DFT results

[r2SCAN] Ti5Si4 in Pnma: calculated VBM–CBM gap = 0.00 eV
[r2SCAN+rVV10] Ta2Se3(10-1) on Bi2O2Se(103): minimum distance across the interface d_min = 1.92 Å, interface dipole barrier = 0.654 eV
[r2SCAN+rVV10 with HSE06 band edges] I4/m Ta4N5(001) on Pn-3m SiC2N4(100) (remark: this method failed a lab check: a barrier's change between two metals on one substrate): n-type SBH = 3.13 eV, p-type SBH = 2.43 eV
[r2SCAN+rVV10] Fm-3m KI(100) on R-3c Al2O3(01-12): work of separation (WoS) = 0.576 J/m², minimum distance across the interface d_min = 2.75 Å, interface dipole barrier = -0.919 eV
[HSE06 + spin-orbit coupling] GaSb/Hg0.375Cd0.5Mg0.125Se heterojunction, coherently strained to (110)-oriented GaSb: valence band offset of GaSb with respect to Hg0.375Cd0.5Mg0.125Se = 1.22 eV, calculated band gap of GaSb = 0.593 eV, calculated band gap of Hg0.375Cd0.5Mg0.125Se = 0.923 eV
[r2SCAN+rVV10 with HSE06 band edges] rhombohedral BaTiO3(11-20)/CaO(100) interface: valence band offset of BaTiO3 with respect to CaO = -1.38 eV, conduction band offset of BaTiO3 with respect to CaO = -3.02 eV
[r2SCAN] interface between IrO2 and Si(110): interface energy = -6.11 J/m²
[r2SCAN+rVV10] TiIr3(100) on Cu3NbSe4(100): minimum distance across the interface d_min = 2.44 Å, interface dipole barrier = 0.287 eV
[r2SCAN+rVV10] Au(001) on ZrO2(101) (tetragonal zirconia structure) (remark: this method failed a lab check: a work of adhesion's change between two substrates): interfacial cleavage energy = 0.800 J/m², work of adhesion W_ad (at most 2γ_metal) = 0.799 J/m², contact angle (CA) = 115 deg
[r2SCAN+rVV10 with HSE06 band edges] Ti2AlN(0001)/hexagonal CdSe(0001)B, coincidence cell 2 (remark: this method failed a lab check: a barrier's change between two metals on one substrate): n-type SBH = -0.00179 eV, p-type SBH = 1.46 eV
[r2SCAN+rVV10] Fm-3m Ag(110) on F-43m AlAs(110) (remark: this method failed a lab check: work of separation): work of separation (WoS) = 1.21 J/m²
[r2SCAN+rVV10] SmRh(110) on GaAs(110) (remark: this method failed a lab check: work of separation): work of separation (WoS) = 1.88 J/m²
[r2SCAN] interface between Mo and InGaP2(001): interface energy = 0.654 J/m²
[HSE06 + spin-orbit coupling] AlSb/InSb0.5P0.5 heterojunction, coherently strained to (001)-oriented GaSb: conduction band offset of InSb0.5P0.5 with respect to AlSb = -0.882 eV, valence band offset of AlSb with respect to InSb0.5P0.5 = -0.0910 eV, calculated band gap of AlSb = 1.46 eV, calculated band gap of InSb0.5P0.5 = 0.483 eV
[r2SCAN+rVV10] TaB2(0001) on SrAl4O7(100): minimum distance across the interface d_min = 2.12 Å, interface dipole barrier = 3.33 eV
[r2SCAN+rVV10] Pd(100) on LaCuOS(102): minimum distance across the interface d_min = 2.05 Å, interface dipole barrier = 1.28 eV
[r2SCAN+rVV10] Mg3WO6 in P21/c: interfacial adhesion work W_adh with Ag(111) at the r²SCAN+rVV10 level = 0.66 J/m², Ag(111) interface energy σ_int from r2SCAN+rVV10 = 1.91 J/m², adhesion-to-cohesion ratio for contact with silver (111) at the r²SCAN-rVV10 level = 0.28
[r2SCAN+rVV10 with HSE06 band edges] SrHfO3(101)/Ge(100) interface, coincidence cell 3: valence band offset of SrHfO3 with respect to Ge = -3.99 eV, conduction band offset of SrHfO3 with respect to Ge = 1.09 eV; vs measured: the interface of SrHfO3 with Ge: valence band offset = 3.27 eV (Ge's edge is the higher)
[r2SCAN+rVV10 with HSE06 band edges] KrF2(101)/WSe2(0001) interface, coincidence cell 2: valence band offset of KrF2 with respect to WSe2 = -4.02 eV, conduction band offset of KrF2 with respect to WSe2 = -0.790 eV
[r2SCAN+rVV10 with HSE06 band edges] BaB2Se6(001)/CoF2(100) interface: valence band offset of BaB2Se6 with respect to CoF2 = 1.69 eV, conduction band offset of BaB2Se6 with respect to CoF2 = -0.691 eV
[r2SCAN+rVV10 with HSE06 band edges] Bi2GeO5(100)/InGa3N4(010) [wurtzite (11-20)] interface: valence band offset of Bi2GeO5 with respect to InGa3N4 = -1.12 eV, conduction band offset of Bi2GeO5 with respect to InGa3N4 = 0.223 eV
[a dielectric-dependent hybrid + spin-orbit coupling] Ca0.5Sr0.5TiO3/PbTi0.5Hf0.5O3 heterojunction, coherently strained to (001)-oriented AgNbO3: valence band offset of Ca0.5Sr0.5TiO3 with respect to PbTi0.5Hf0.5O3 = -0.918 eV, calculated band gap of Ca0.5Sr0.5TiO3 = 3.63 eV, calculated band gap of PbTi0.5Hf0.5O3 = 3.17 eV
[r2SCAN+rVV10] P21/c LaTaO4(100) on R-3c LaAlO3(10-14): work of separation (WoS) = 1.45 J/m², minimum distance across the interface d_min = 2.37 Å, interface dipole barrier = -1.79 eV
[r2SCAN+rVV10] WSi2(101) on MgF2(110), coincidence cell 3 (remark: this method failed a lab check: work of separation): work of separation (WoS) = 0.422 J/m²